compound  symmetry  system  functional  me* [m_0]
BaMgPH  P3m1  -  GGA-PBEsol  0.30
Sn2Ge2SSe3  Pm  4 + 4 superlattice  DFT-LDA  0.26